DFT results

| Formula | Symmetry | Theory | Mean atomic volume [Å³/atom] |
|---|---|---|---|
| Ba2SO | #58 | DFT-r2SCAN | 27.4 |
| Rb3HCl2 | #164 | PET-OMAD-S (machine-learned potential) | 32.3 |